Simulation summary

| compound | symmetry | theory | bulk resistivity times mean free path along the axis where the product is largest [×10⁻¹⁶ Ω m²] |
|---|---|---|---|
| Ta₂NbS₆ | C2/m, no. 12 | r2SCAN+rVV10 | 162 |
| Cu2Cr3GeS8 | R-3m | r2SCAN | 167 |
| BaBi₅ | Cmmm, no. 65 | r2SCAN+rVV10 | 22.4 |
| TiCuAu2 | Pmmn | r2SCAN | 18.1 |
| Y₂Rh₄GaGe₃ | P4̄m2, no. 115 | r2SCAN | 23.8 |
| RhIrZn₆ | Pmm2, no. 25 | r2SCAN | 18.9 |
| Y₂HfNiCu₂Al₃ | Amm2, no. 38 | r2SCAN | 21.0 |
| Ti₃ZnB₄ | Pmmm, no. 47 | r2SCAN | 44.6 |